gas-phase reaction [La(SiMe3)3]2 → 2 La(SiMe3)3 by a collision-limit estimate on r²SCAN-D4//PBE0-D3(BJ) (remark: not checked against measurements) → log10 of an upper bound on the high-pressure rate constant in s⁻¹ at 200 °C -12.9, log10 of an upper bound on the high-pressure rate constant in s⁻¹ at 300 °C -6.6, log10 of an upper bound on the high-pressure rate constant in s⁻¹ at 400 °C -2.2
diamond cubic silicon, substitutional Al impurity (AlSi), in the q = -1 charge state by r2SCAN meta-GGA → Al off-centering distance d_off 0.00 Å
dimolybdenum carbide (Mo2C) (Pbcn), substitutional Al on the Mo site (AlMo) by r2SCAN meta-GGA (remark: not checked against measurements) → E_sol(Al), μ_Al = E_bulk(Al), μ_Mo = E_bulk(Mo) 0.36 eV
fluorinated wurtzite ZnO (10-10) surface with an F coverage of 11.9 nm⁻², ligand transfer F* + AlCl2(CH3) → Cl* + AlFCl(CH3), which hands Cl to a top Zn atom (originally bonded to 4 F and 1 O), A = 1.34 nm² per surface cell by r²SCAN+rVV10 (remark: the surface is metastable, as it has a lower form) → r(Cl-Zn) at the TS, bond formed 2.46 Å, r(Al-F) at the TS, bond formed 1.74 Å, Al-Cl separation at the saddle point (bond broken in the reaction) 2.51 Å, F-Zn separation at the saddle point (bond broken in the reaction) 2.23 Å, lower bound for the TS imaginary mode (magnitude) 69 cm^-1
gas-phase addition pathway from MoO2Cl2 + SiH4 to MoH(O)(SiH3O)Cl2 by ωB97X-D3(BJ) → first reactant's Hirshfeld charge on molybdenum 0.89 e, length of the reacting Si–H bond in the second reactant 1.48 Å, Mayer bond order (MBO) of the reactive Si–H bond in the second reactant 0.96, charge on the silicon centre in the second reactant by Hirshfeld partitioning 0.29 e
amorphous mixed oxide of indium, gallium and zinc in the atomic proportions 3:1:1, Zn atom (bonded to 5 O; 3.51 Å from the defect) at interstitial H (charge -1; as H on metal; nearest metals In at 1.8 Å, Zn at 1.9 Å, Ga at 2.7 Å, In at 2.9 Å and In at 3.3 Å) by r2SCAN meta-GGA (remark: not checked against measurements; a learned potential made the glass; usually not the lowest form at this charge; without the cell's charged background, about 0.2 eV higher per unit of positive charge; with the core hole its sign may differ) → initial-state Zn 1s core-level shift (CLS) from the mean Zn binding energy in the defect-free film -0.23 eV, ΔEB(Zn 1s, initial state) with respect to the same site in the defect-free cell 0.09 eV
vacant O site in amorphous Ga–Zn oxide (Ga:Zn = 1:5), 150-atom supercell, sample 2, EF at the CBM, referenced to ½O2 by HSE06 hybrid DFT (remark: a learned potential made the glass; not checked against measurements; corrected for the glass's own relaxation) → formation energy of the most favorable site in the 0 charge state 2.44 eV
gas-phase ion-pair formation e⁻ + SnMe3(NHMe) → SnMe3⁻ + NHMe⁺ (rearranged) + e⁻ by B2GP-PLYP-D3(BJ)//ωB97X-D3(BJ) (remark: not checked against measurements) → thermodynamic threshold (T = 0 K) 7.36 eV
step in which adsorbed CH2C(CH)CH2 and adsorbed O react to give adsorbed CH2C(C)CH2 and adsorbed OH on Mo(111) by RPBE//rev-vdW-DF2 (remark: not checked against measurements) → energy change of the surface reaction, each species adsorbed on its own 0.00 eV
gaseous RuCpCl, name: chloro(cyclopentadienyl)ruthenium by r²SCAN-D4//ωB97X-D3(BJ) (remark: not checked against measurements; a ground state's spin is unsure) → adiabatic electron affinity Eea 0.81 eV, VDE (anion) 0.93 eV
single nitrogen vacancy near the interface of fully strained Al0.25Ga0.75N on (0001)-oriented GaN, 3.5 Å into the Al0.25Ga0.75N from interface 1, the Ga-face (0001) of GaN against Al0.25Ga0.75N, site bonded to 1 Al + 3 Ga by HSE06 hybrid DFT (remark: one site in one model; one charge is only metastable; this method missed its lab check) → ET,vert(+1→0) − EV(GaN) 3.79 eV, reorganisation energy released in charge state 0 after vertical charge transition from +1 0.55 eV, ET,vert(0→+1) − EV(GaN) 2.43 eV, reorganisation energy released in charge state +1 after vertical charge transition from 0 0.81 eV, ΔQ (+1/0) 2.8 amu^½ Å
amorphous InGaZnO4 of low density (5.24 g/cm³), Zn atom (bonded to 4 O; 2.97 Å from the defect) at an O vacancy holding two H (charge +2; as one H on metal and a hydroxyl; the missing O was bonded to 1 In, 1 Ga and 1 Zn; nearest metals Ga at 1.6 Å, Zn at 2.0 Å, Zn at 3.0 Å, In at 3.0 Å and In at 3.6 Å) by r2SCAN meta-GGA (remark: not checked against measurements; a learned potential made the glass; without the cell's charged background, about 0.2 eV higher per unit of positive charge; with the core hole its sign may differ) → initial-state Zn 1s core-level shift (CLS) from the mean Zn binding energy in the defect-free film 0.57 eV, ΔEB(Zn 1s, initial state) with respect to the same site in the defect-free cell 0.17 eV
Gd-substituted wurtzite GaN (16.7% cation-site substitution), (0001) film, equibiaxial strain +1%, one SQS realization, cell contents Ga40Gd8N48 by DFT (PBEsol) (remark: not checked against measurements) → static dielectric tensor component ε11 = ε22 at constant strain (3 ∥ c) 11.68, static dielectric tensor component ε33 at fixed strain 13.78
Hf3Ir5B2 (P4/mbm), r2SCAN-optimized geometry by LAK → vF (Fermi-surface average) 8.41 ×10⁵ m/s
clean β-Si3N4(0001) slab, surface N atom (bonded to 2 Si, and to Si of the adsorbate; 0.1 Å below the adsorbate-free surface's top heavy atom) beside reacted SiCl4 (split into Cl3Si (on N and Si) and Cl (on Si)), 0.67 nm⁻² coverage by PBEsol ΔSCF on r²SCAN+rVV10 geometries (remark: its lab check passed, but had no case like this; the surface is metastable, as it has a lower form; other products may be lower) → N 1s BE (vs. E_vac of the adsorbate-free surface, one-point calibration to experiment) 404.02 eV, XPS chemical shift of N 1s from the substrate component 1.21 eV
the gas-phase ligand exchange MoO2I2 + SiH3N(CH3)2 → MoO2(N(CH3)2)I + SiH3I by PBE0-D3(BJ)//ωB97X-D3(BJ) (remark: not checked against measurements) → enthalpic barrier at 298 K from infinitely separated reactants along the singlet reaction path 30.4 kJ mol⁻¹